First-principles data

With r2SCAN+rVV10, we obtain for ErOHSe (R3̄m) a mean atomic volume of 15.6 Å³ per atom.
With r²SCAN, we obtain for Mg2AlNbO6 (R3) a ρ of 4.31 g/cm³, an E_hull (compound itself excluded from the hull) of 40 meV per atom and a cohesive energy of 6.10 eV atom⁻¹.